Simulation summary

According to PBEsol+DMFT, BiVF$_6$ in No. 148 (at the lattice parameters of BiCrF$_6$) has a largest screened d-shell local moment in the paramagnetic phase of 1.965 μ_B and a maximum instantaneous local moment of a d shell of 2.079 μ_B.

According to PBEsol+DMFT, Mn$_2$N in No. 58 has a largest screened d-shell local moment in the paramagnetic phase of 2.701 μ_B and a maximum instantaneous local moment of a d shell of 3.150 μ_B.

At the PBEsol+DMFT level, Ir5CoNi2 in I4/mmm shows a largest screened d-shell local moment in the paramagnetic phase of 0.700 μ_B, a maximum instantaneous local moment of a d shell of 1.581 μ_B and a QP mass enhancement of 1.332.

According to PBEsol+DMFT, Sr$_3$Sc$_2$Cr$_2$As$_2$O$_5$ in No. 139 (at the lattice parameters of Ba$_3$Sc$_2$Cr$_2$As$_2$O$_5$) has a largest screened d-shell local moment in the paramagnetic phase of 3.673 μ_B and a maximum instantaneous local moment of a d shell of 3.903 μ_B.